GaAlBiSb [P3m1], 4 + 4 superlattice by DFT (PBEsol) => density 5.846 g/cc, mean nearest-neighbour distance 2.692 angstrom, lattice parameter along the a axis 4.399 angstrom, c lattice constant 28.98 angstrom, average nearest-neighbor distance around Bi (CN = 4) 2.723 angstrom, average nearest-neighbor distance around Sb (CN = 4) 2.681 angstrom
monoclinic VScSiGe [Pm], superlattice, 1/1 stacking by PET-OMAD-S (machine-learned potential) => formation enthalpy -0.6 eV atom⁻¹
AlInPAs [R3m] by SevenNet-l3i5 (machine-learned potential) => cell volume per atom 25 Å³ per atom
hexagonal TiHfN2 [P-6m2] by PW91 => near-Fermi-level density of states (DOS, window half-width ≈ 0.4 eV) 0.262 states/eV per atom
SnCsBrI2 perovskite [P4/mmm] by PET-OMAD-S (machine-learned potential) => elastic stiffness c44 4.19 GPa
HfZrS2Te2 [Pm] by DFT-LDA => near-Fermi-level density of states (DOS, window half-width ≈ 0.4 eV) 0.217 states/eV per atom
tantalum disulfide, sheet by r2SCAN meta-GGA => work function Φ 6.1 eV
tetragonal GaBP2O8 [P-4], superlattice, 2/2 stacking by HSE06@PBE => theoretical bandgap 7.0 eV
hexagonal MoSeTe [P-6m2] by MACE-MPA-0+D3(BJ) (machine-learned potential) => cell volume per atom 22 Å³ per atom
tetragonal PtNiCo2Fe2 [P4mm], superlattice, 1/1 stacking by DFT (PBE) => net magnetization 1.6 μ_B/atom
In4Al2PNSb4 [P-4m2], 1 + 1 superlattice by DFT-LDA => cell volume per atom 27 Å³ per atom
hexagonal MoWSe4 [P-6m2] by PET-OMat-S+D3(BJ) (machine-learned potential) => cell volume per atom 20 Å³ per atom
cubic GaY3C [Pm-3m] by optB88-vdW => theoretical bandgap 0.0 eV
monoclinic GaAlAsSb [Pm], superlattice, 3/3 stacking by DFT-LDA => density 4.816 g/cc, mean nearest-neighbour distance 2.488 angstrom, lattice parameter along the a axis 7.170 angstrom, b lattice parameter 4.162 angstrom, c lattice constant 20.34 angstrom, lattice parameter β (conventional cell) 90.15 °
HfScV2Al4Sb4 [C222], 1 + 1 superlattice by MACE-MPA-0 (machine-learned potential) => formation enthalpy -0.1 eV atom⁻¹
NiPd [P4/mmm], 3 + 3 superlattice by DFT (PBE) => net magnetization 0.5 μ_B/atom